First-principles data

Within r2SCAN, neutral Mg on the Eu site (Mg_Eu) in EuMg2Sb2 in No. 164 (30-site supercell) is found to have a spin polarisation of the electronic states near the Fermi level of 97.63 %, a net magnetic moment of the simulation cell (spin only) of 35 Bohr magnetons and a maximum atom-resolved spin moment of 6.586 Bohr magnetons.
Within TASK, a (0 1 0)-oriented CrGa2Sb2 surface in No. 72 (11.7 Å thick film) (remark: doubtful) is found to have a spin polarisation of the electronic states near the Fermi level of 42.03 %.
Within r2SCAN, Hf2TiCrN4 in No. 119 is found to have a spin polarisation of the electronic states near the Fermi level of 23.90 % and a maximum atom-resolved spin moment of 2.806 Bohr magnetons.
Within PBEsol, the (100) surface of CsCuCoS2 in I-4m2 (7.7 Å film) (remark: doubtful) is found to have a spin polarisation of the electronic states near the Fermi level of -32.73 %.
Substitutional Mn on the Mg site (Mn_Mg) in MgSc3S in No. 221 (1 out of 8) was studied in BLYP, where its spin polarisation of the electronic states near the Fermi level equals -3.77 %, its net magnetic moment of the simulation cell (spin only) equals 3.291 Bohr magnetons and its maximum atom-resolved spin moment equals 3.759 Bohr magnetons.
Within r2SCAN, MnCo4Ga3 in R-3m (remark: doubtful: the average over energy may be far from the value at the Fermi level itself, and can even change the other way) is found to have a spin polarisation of the electronic states near the Fermi level of 15.08 %.
Substitutional Ag on the Ir site (Ag_Ir) in Ti2CrIr in No. 123 (1 out of 8) was studied in r2SCAN+rVV10, where its spin polarisation of the electronic states near the Fermi level equals -57.62 % and its maximum atom-resolved spin moment equals 1.775 Bohr magnetons.
Within rVV10, substitutional vanadium on the Ti site in HfTiSe3Te in No. 11 (1 out of 4) is found to have a spin polarisation of the electronic states near the Fermi level of 34.57 %, a net magnetic moment of the simulation cell (spin only) of 1.514 Bohr magnetons and a maximum atom-resolved spin moment of 1.474 Bohr magnetons.
Ti3VTe8 in R-3m was studied in HSE06+D3(BJ) (remark: doubtful: the cells may be in different spin or electronic states, so their differences needn't come from the stated change), where its spin polarisation of the electronic states near the Fermi level equals 21.27 % and its maximum atom-resolved spin moment equals 1.924 Bohr magnetons.
Within r2SCAN, TiCrC in No. 189 is found to have a spin polarisation of the electronic states near the Fermi level of -48.11 % and a maximum atom-resolved spin moment of 1.452 Bohr magnetons.
GdBi in Fm-3m was studied in HSE06 (remark: doubtful), where its spin polarisation of the electronic states near the Fermi level equals 28.17 %.
Neutral Y on the vanadium site (Y_V) in YV2Pd9 in No. 123 (24-site supercell) was studied in PBEsol (remark: doubtful: the run may have ended in a false, metastable or unconverged electronic or spin state), where its spin polarisation of the electronic states near the Fermi level equals 39.38 % and its net magnetic moment of the simulation cell (spin only) equals 1.633 Bohr magnetons.
A (11-20) film of La2PtPd (about 8 Å thick ({110} on the underlying cubic axes), with Gd for the outermost La) was studied in r2SCAN, where its spin polarisation of the electronic states near the Fermi level equals 14.38 % and its maximum atom-resolved spin moment equals 7.141 Bohr magnetons.
Within r2SCAN+rVV10, a (11-20)-oriented Co2Pt2Ni3 surface in No. 166 (3.9 Å thick film) (remark: doubtful) is found to have a spin polarisation of the electronic states near the Fermi level of -53.02 %.
A sheet of Co2Te2ClBr in No. 25 (2 ML) was studied in rVV10 (remark: doubtful), where its spin polarisation of the electronic states near the Fermi level equals -6.41 %.
Within r2SCAN, neutral Ni on the Co site (Ni_Co) (next to 6 Co, 1 Mo, 2 Ni and 3 Ti) in Ti2MoCo6Ni3 in No. 160 (36-site supercell) is found to have a spin polarisation of the electronic states near the Fermi level of -38.96 % and a maximum atom-resolved spin moment of 0.936 Bohr magnetons.
Within r2SCAN+D3(BJ), a sheet of SnTaVS6 in No. 8 (2 ML) is found to have a spin polarisation of the electronic states near the Fermi level of 90.78 % and a maximum atom-resolved spin moment of 1.674 Bohr magnetons.
Substitutional Co on the Cu site (Co_Cu) in AuCu3 in No. 194 (1 out of 18) was studied in PBEsol, where its spin polarisation of the electronic states near the Fermi level equals -25.17 % and its maximum atom-resolved spin moment equals 1.336 Bohr magnetons.
Co2Ag2Cu3 in Cm was studied in HSE12s (remark: doubtful: the run may have ended in a false, metastable or unconverged electronic or spin state), where its spin polarisation of the electronic states near the Fermi level equals -15.68 % and its maximum atom-resolved spin moment equals 2.040 Bohr magnetons.
Within PBEsol, a (1 1 0)-oriented Hf3ZrFe4 surface in No. 123 (4.4 Å thick film) is found to have a spin polarisation of the electronic states near the Fermi level of -51.47 % and a maximum atom-resolved spin moment of 1.516 Bohr magnetons.
CrPt4Cu3 in No. 12 was studied in PBEsol (remark: doubtful: the average over energy may be far from the value at the Fermi level itself, and can even change the other way), where its spin polarisation of the electronic states near the Fermi level equals 27.65 %.
Substitutional Co on the Ni site (Co_Ni) (site 3 of 3) in LaY2Ni9 in No. 12 (1 out of 27) was studied in r2SCAN, where its spin polarisation of the electronic states near the Fermi level equals -31.79 % and its maximum atom-resolved spin moment equals 1.653 Bohr magnetons.
Within r2SCAN, a (1 1 0)-oriented MnNiSn surface in No. 216 (6.1 Å thick film) (remark: doubtful) is found to have a spin polarisation of the electronic states near the Fermi level of -4.43 %.
Au substituting for Co in B2 CoFe in Pm-3m (1 in 16) was studied in PBEsol, where its spin polarisation of the electronic states near the Fermi level equals -66.12 %, its net magnetic moment of the simulation cell (spin only) equals 70.77 Bohr magnetons and its maximum atom-resolved spin moment equals 2.755 Bohr magnetons.